crystal; space group; case; method; remark; result
ordered Zr0.5Ti0.5; P-3m1; 4 + 4 superlattice; GGA-PBE; -; calculated band gap 0.00 eV
FeCo2Ni; P4/mmm; -; MEAM (force field); -; bulk modulus 214 GPa
ordered Sc0.5Al0.5BN2; P3m1; 2 + 2 superlattice; GGA-PBEsol; -; hole mass (harmonic mean over directions) 0.930 m_e
MoSeTe; -; isolated sheet, two layers, turned 180°, Te over Se; PBE+D3(BJ); doubtful; electron affinity 4.70 eV